cubic aluminium antimonide was studied in r2SCAN, of the electrons alone, at long wavelengths, where its optical birefringence equals 0.000 and its RI equals 3.194. As measured, it has a refractive index of 3.445 (at the band-gap energy).